Experiment gives AlP (F-43m) a band gap of 2.41 eV (zincblende, 300 K, indirect). zinc blende aluminum phosphide in No. 216 was studied in GW (G0W0@PBE), where its theoretical E<sub>g</sub> equals 2.32 eV.
Within RPBE, GeSi3 in Cm (+1% uniaxial strain along [001]) is found to have a theoretical E<sub>g</sub> of 0.42 eV.
Within DFT (LDA), alumotantite (aluminum tantalate) is found to have a theoretical E<sub>g</sub> of 3.06 eV.
tantalum arsenide (TaAs) in No. 109 ((001)-plane biaxial strain: -2.25%) was studied in HSE03, where its theoretical E<sub>g</sub> equals 0.00 eV.
ZnSn3O4 in P4mm was studied in HSE06@PBE, where its theoretical E<sub>g</sub> equals 1.81 eV.
Within DFT (PBEsol), ScIn3O6 in R3 (+1.6% biaxial strain in the (0001) plane) is found to have a theoretical E<sub>g</sub> of 1.81 eV.
Within DFT (PBEsol), CsAgO in I4/mmm (started as I4/m) is found to have a theoretical E<sub>g</sub> of 1.42 eV.
Y<sub>2</sub>ZrO<sub>5</sub> in No. 63 was studied in B3LYP, where its theoretical E<sub>g</sub> equals 6.21 eV.
Within DFT (r2SCAN), Pd<sub>5</sub>TlSe in No. 123 is found to have a theoretical E<sub>g</sub> of 0.00 eV.
CsSnClI<sub>2</sub> in No. 47 (-0.5% [010] uniaxial strain) was studied in GW (G0W0@PBE), where its theoretical E<sub>g</sub> equals 2.63 eV.
Within HSE06@PBE, ZnGaAlO4 in Imma is found to have a theoretical E<sub>g</sub> of 5.02 eV.
SbTiO3 in Pm-3m (at 4 GPa) was studied in DFT (PBEsol), where its theoretical E<sub>g</sub> equals 0.00 eV.
B<sub>4</sub>N<sub>3</sub>P in No. 8 was studied in HSE06@PBE, where its theoretical E<sub>g</sub> equals 2.17 eV.
Within HSE06@PBE, a freestanding sheet of molybdenum disulfide (MoS<sub>2</sub>) (biaxially strained in plane by +2.4%) is found to have a theoretical E<sub>g</sub> of 1.59 eV.
Measurements on ZnS (P63mc) find a band gap of 3.85 eV (4H). Within GW (G0W0@PBE), 4H-zinc sulfide (initial symmetry P63mc, configuration 1) is found to have a theoretical E<sub>g</sub> of 3.12 eV.
Within HSE06@PBE, CaMgZn<sub>4</sub>As<sub>4</sub> in No. 10 (applied [100]–[010] shear of +2.25%) is found to have a theoretical E<sub>g</sub> of 0.77 eV.
ScAl<sub>2</sub>BN<sub>4</sub> in No. 6 (fixed GaAl<sub>2</sub>BN<sub>4</sub> cell) was studied in PBE0, where its theoretical E<sub>g</sub> equals 5.23 eV.
sodium lanthanum titanate (NaLaTi<sub>2</sub>O<sub>6</sub>) in No. 123 (fixed NaLaZr<sub>2</sub>O<sub>6</sub> cell) was studied in r2SCAN0, where its theoretical E<sub>g</sub> equals 3.93 eV.
Within DFT (PBE), TlAlSe<sub>2</sub> in No. 140 ((100)-plane biaxial strain: +2.25%) is found to have a theoretical E<sub>g</sub> of 0.55 eV.
Within PBE0@PBE, KLaSn<sub>2</sub>O<sub>6</sub> in No. 123 (P = 5 GPa) is found to have a theoretical E<sub>g</sub> of 4.25 eV.
Within HSE06@PBE, Cs<sub>2</sub>TaNbO<sub>6</sub> in No. 25 ((001)-plane biaxial strain: -2.4%) is found to have a theoretical E<sub>g</sub> of 3.89 eV.
Within DFT (PBE), Zn<sub>2</sub>MgBr<sub>6</sub> in No. 164 is found to have a theoretical E<sub>g</sub> of 2.53 eV.
When GaZnInO4 (R-3m) is measured, the band gap is 3.5 eV (single crystal). GaZnInO<sub>4</sub> in No. 160 was studied in B3LYP, where its theoretical E<sub>g</sub> equals 3.29 eV.
CaAgScN<sub>2</sub> in No. 160 was studied in TPSS, where its theoretical E<sub>g</sub> equals 0.00 eV.